Calculated properties

1. monoclinic PbWO4 (space group C2/c, No. 15), neutral point defect O_{i}, 24-atom supercell, referenced to the pure elements: revTPSS (remark: doubtful: it includes the strain energy of another functional's geometry) E_f 1.52 eV
2. InAl2P3 (space group Imm2), neutral P vacancy (next to 2 Al and 2 In), 30-atom cell, from the pure elements: DFT (PBEsol) E_f 3.06 eV
3. monoclinic Pt3S2Se4 (space group C2/m, No. 12), neutral point defect Se_{S}, 27-atom supercell, referenced to the pure elements: PBE+D3(BJ) E_f 0.10 eV
4. Ge2Si (space group Pmn21), neutral Si-on-Ge antisite (next to 4 Ge), 24-atom cell, Ge-rich: DFT (PBE) (remark: doubtful) E_f -0.05 eV
5. trigonal Sn4Ge2Se3Te3 (space group P3m1, No. 156), neutral point defect V_{Sn} (site 2 of 4), 36-atom supercell, referenced to the pure elements: DFT (PBE) (remark: doubtful: it includes the strain energy of another functional's geometry) E_f 0.87 eV
6. tetragonal K2PtBr4 (space group P4/mmm, No. 123), neutral point defect Pt_{Br}, biaxially strained by +2.4% in the (001) plane (ordered-cell indices), supercell of 28 atoms, chemical potentials of the pure elements: MACE-MPA-0 (machine-learned potential) E_f 4.40 eV
7. tetragonal InGaSb2 (space group P-4m2, No. 115), neutral point defect V_{Sb} (next to 4 In), 24-atom supercell, referenced to the pure elements: DFT (PBE) E_f 1.80 eV
8. pyrite-type PdSe2, neutral point defect V_{Se}, 24-atom host supercell, Pd-rich regime: DFT-LDA (remark: doubtful: it includes the strain energy of another functional's geometry) E_f 1.03 eV